First-principles data

At the WC level, a sheet of TlP shows a D(EF) of 0.431 states/eV per atom. According to LDA, TlBPAs (R3m) has a D(EF) of 0.169 states/eV per atom and an average Fermi velocity of 5.905 10⁵ m/s. At the PBE level, Ga2HgSn (Cm) (at the lattice parameters of HgPb2Sn) shows a D(EF) of 0.516 states/eV per atom. At the PBE level, Ca2TiVO6 (P4/mmm) (remark: doubtful) shows a D(EF) of 0.274 states/eV per atom and a maximum site-projected spin moment of 0.387 Bohr magnetons. According to PBE+D3(BJ), MgP2TiTe6 (C2) (remark: not the ground state) has a D(EF) of 0.558 states/eV per atom, a spin polarization P close to the Fermi level of 47.89 % and a maximum site-projected spin moment of 0.455 Bohr magnetons. At the PBE level, Ti2TaNbSi2Ge2 (Pmm2) (+1% biaxial strain in the (010) plane) shows a D(EF) of 0.500 states/eV per atom, a strain energy of 3.278 meV atom⁻¹ and an average in-plane stress (tensile positive) of 3.327 GPa. According to BLYP, FeCoZnSi (F-43m) (at 6 GPa) has a D(EF) of 1.317 states/eV per atom, an average Fermi velocity of 2.069 10⁵ m/s, a spin polarization P close to the Fermi level of -69.15 % and a maximum site-projected spin moment of 2.409 Bohr magnetons. According to LDA (VWN), Ir4C (Pm-3m) has a D(EF) of 1.239 states/eV per atom. According to PBE, RePdAgIn (F-43m) has a D(EF) of 0.488 states/eV per atom, an average Fermi velocity of 5.012 10⁵ m/s, a spin polarization P close to the Fermi level of 17.82 % and a maximum site-projected spin moment of 1.874 Bohr magnetons. At the PBE level, CrReO6 (P4/mmm) (under 10 GPa pressure) shows a D(EF) of 0.294 states/eV per atom. According to PBEsol, L12 Pt3In (Pm-3m) (+0.8% biaxial strain in the (111) plane) has a D(EF) of 0.811 states/eV per atom, an average Fermi velocity of 3.847 10⁵ m/s, a strain energy of 2.135 meV atom⁻¹ and an average in-plane stress (tensile positive) of 2.714 GPa. At the PBEsol level, Si2CGe (R3m) shows a D(EF) of 0.223 states/eV per atom and an average Fermi velocity of 8.056 10⁵ m/s. At the optB88-vdW level, PtSeTe (P3m1) (under 3 GPa pressure) shows a D(EF) of 0.346 states/eV per atom. At the PBE+SOC level, Sn2GeC (P3m1) (remark: doubtful) shows a D(EF) of 0.177 states/eV per atom and an average Fermi velocity of 4.114 10⁵ m/s. At the PBE+D3(BJ) level, CdIn2GeO4 (P-3m1) shows a D(EF) of 0.288 states/eV per atom. According to PBE+D3(BJ), Au2BrI (Amm2) (-1% biaxial strain in the (010) plane) has a D(EF) of 0.082 states/eV per atom and an average in-plane stress (tensile positive) of -1.315 GPa. At the LDA level, Sr2TiNbSe6 (P-3m1) shows a D(EF) of 0.185 states/eV per atom. At the r²SCAN level, Pb2TiNbO6 (P4/mmm) shows a D(EF) of 0.234 states/eV per atom and a spin polarization P close to the Fermi level of 20.90 %. At the PBEsol level, Ta5Nb (P2/m) shows a D(EF) of 1.262 states/eV per atom, a Hill shear modulus of 62.91 GPa and a Young's modulus (Voigt–Reuss–Hill average) of 171.1 GPa. At the PBEsol level, Fe3Cu4In (Pmmm) shows a D(EF) of 0.842 states/eV per atom, a spin polarization P close to the Fermi level of -69.41 % and a maximum site-projected spin moment of 2.520 Bohr magnetons. At the PBE level, Ca2TiMoO6 (P4/mmm) shows a D(EF) of 0.239 states/eV per atom. According to PBEsol, Ba2TiRuO6 (Fm-3m) (relaxed from I4/m) has a D(EF) of 0.231 states/eV per atom. Experimentally, Mn4N (Pm-3m) has an ordered moment of 3.85 μB (ε, for Mn, 77 K, corner site Mn I (0,0,0), neutron diffraction). According to r2SCAN+rVV10, Mn4N (Pm-3m) has a D(EF) of 0.922 states/eV per atom, a spin polarization P close to the Fermi level of -65.29 % and a maximum site-projected spin moment of 3.914 Bohr magnetons. At the RPBE level, AgAl (Pmmn) shows a D(EF) of 0.247 states/eV per atom. According to PBE, Fe2Ag3Cu2Ga (Pmmm) has a D(EF) of 1.091 states/eV per atom, a spin polarization P close to the Fermi level of -68.90 % and a maximum site-projected spin moment of 2.660 Bohr magnetons. According to LDA, ordered Sn0.5Ge0.5 (I-4m2) (-1% uniaxial deformation along [110]) has a D(EF) of 0.433 states/eV per atom, an average Fermi velocity of 12.52 10⁵ m/s and a uniaxial stress (tension positive) of -1.096 GPa. At the WC level, Mo (Im-3m) shows a D(EF) of 0.591 states/eV per atom and an average Fermi velocity of 8.100 10⁵ m/s. At the PW91 level, Nb2SeC (Imm2) shows a D(EF) of 0.223 states/eV per atom and an average Fermi velocity of 3.659 10⁵ m/s. At the r2SCAN+rVV10 level, TiMoS4 (P-6m2) (under 4 GPa pressure) shows a D(EF) of 0.246 states/eV per atom. According to LDA, γ′-TaCo3 (under 5 GPa pressure) has a D(EF) of 0.868 states/eV per atom and an average Fermi velocity of 2.781 10⁵ m/s. At the LDA level, LuSe (P63/mmc) shows a D(EF) of 0.708 states/eV per atom and an average Fermi velocity of 4.206 10⁵ m/s. According to r²SCAN, MgCoAu (Amm2) (under 2.5 GPa pressure) has a D(EF) of 0.475 states/eV per atom, a spin polarization P close to the Fermi level of -35.21 % and a maximum site-projected spin moment of 1.895 Bohr magnetons.